DFT results

According to r²SCAN+D3(BJ), alpha-mercury sulfide (remark: doubtful) has a cell parameter a of 4.185 Å. When it is measured, a = 4.146, c = 9.497 Å (cinnabar).
According to r²SCAN, orthorhombic BiSb<sub>3</sub>S<sub>3</sub>Te<sub>3</sub> [Imm2] has a cell parameter a of 3.887 Å, a unit-cell edge length b of 5.773 Å, a cell length c of 25.09 Å, a density ρ of 6.212 g cm⁻³, an average nearest-neighbour interatomic distance of 2.836 Å and a smallest first-neighbour distance of tellurium of 2.886 Å.
According to r²SCAN, rhombohedral Bi<sub>8</sub>Te<sub>3</sub> (bismuth telluride) [R-3m] (at 8 GPa) has a cell parameter a of 4.342 Å, a cell length c of 62.25 Å, a density ρ of 10.07 g cm⁻³, an average nearest-neighbour interatomic distance of 3.017 Å, a smallest first-neighbour distance of bismuth of 2.994 Å and a longest Bi–X distance (X = first-shell neighbor) of 3.145 Å.
At the PBEsol level, tetragonal Fe-Ag-Al compound Fe<sub>2</sub>AgAl<sub>3</sub> [P4/mmm] shows a cell parameter a of 2.859 Å, a cell length c of 9.492 Å, a density ρ of 6.433 g cm⁻³ and an average nearest-neighbour interatomic distance of 2.502 Å.
According to r²SCAN, WNi3 [P63/mmc] (+2.4% biaxial strain in the (11-20) plane) has a cell parameter a of 5.108 Å, a cell length c of 4.342 Å, a density ρ of 12.45 g cm⁻³, an average nearest-neighbour interatomic distance of 2.472 Å, a smallest first-neighbour distance of nickel of 2.469 Å and a longest Ni–X distance (X = first-shell neighbor) of 2.629 Å.
According to PBEsol, tetragonal Cr-Pd-Au compound CrPd<sub>4</sub>Au<sub>3</sub> [I4/mmm] (magnetic ordering: ferromagnetic) has a cell parameter a of 3.984 Å, a cell length c of 15.39 Å, a density ρ of 14.52 g cm⁻³ and an average nearest-neighbour interatomic distance of 2.743 Å.
According to HSE06, MgTa2S4 [Imm2] has a cell parameter a of 3.324 Å, a unit-cell edge length b of 13.35 Å, a cell length c of 5.702 Å, a density ρ of 6.752 g cm⁻³, an average nearest-neighbour interatomic distance of 2.473 Å and a smallest first-neighbour distance of magnesium of 2.554 Å.
At the r²SCAN level, tetragonal Mo-Ir-Rh-Cu compound Mo<sub>4</sub>IrRhCu<sub>2</sub> [P4/mmm] (ε<sub>biax</sub> = -1.5% in the (001) plane) shows a cell parameter a of 3.660 Å, a cell length c of 8.312 Å, a density ρ of 12.02 g cm⁻³, an average nearest-neighbour interatomic distance of 2.588 Å, a smallest first-neighbour distance of rhodium of 2.588 Å and a longest Rh–X distance (X = first-shell neighbor) of 2.770 Å.
At the HSE06+D3 level, AlBrI2 [P-1] (at 4 GPa) shows a cell parameter a of 6.639 Å, a unit-cell edge length b of 6.871 Å, a cell length c of 7.387 Å, a density ρ of 4.786 g cm⁻³, an average nearest-neighbour interatomic distance of 2.376 Å and a smallest first-neighbour distance of bromine of 2.244 Å.
At the r²SCAN level, NiGe4 [P3121] (+1% biaxial strain in the (0001) plane) shows a cell parameter a of 6.160 Å, a cell length c of 7.700 Å, a density ρ of 6.874 g cm⁻³, an average nearest-neighbour interatomic distance of 2.488 Å, a smallest first-neighbour distance of germanium of 2.464 Å and a longest Ge–X distance (X = first-shell neighbor) of 3.023 Å.
According to HSE06, monoclinic Ag<sub>4</sub>AlGa<sub>3</sub>S<sub>8</sub> (silver aluminum gallium sulfide) [C2] has a cell parameter a of 8.143 Å, a unit-cell edge length b of 10.44 Å, a cell length c of 8.141 Å, a density ρ of 4.436 g cm⁻³, an average nearest-neighbour interatomic distance of 2.349 Å and a conventional unit cell angle β of 90.00 deg.
According to r²SCAN+D3(BJ), monoclinic Sn<sub>4</sub>SeS<sub>3</sub>Te<sub>4</sub> [Cm] has a cell parameter a of 12.95 Å, a unit-cell edge length b of 7.839 Å, a cell length c of 9.054 Å, a density ρ of 5.652 g cm⁻³, an average nearest-neighbour interatomic distance of 2.721 Å and a conventional unit cell angle β of 132.1 deg.